Computed values

substitutional Ru on the Al site at the Σ3 (111)[1-10] symmetric tilt grain boundary of CsCl-type RuAl, antisite coverage of 1 atom per 0.62 nm²; PBEsol (remark: not checked against measurements; the fracture surfaces are metastable); embrittling potency per antisite atom in the Rice-Wang model, in the sign convention negative = embrittler and positive = cohesion enhancer, for the most stable site on either fracture surface: 0.06 eV